First-principles data

Q: What does PBE give for Pr2BeSi2B3 (space group Cmmm)?
A: The atomic volume is 15 Å³/atom.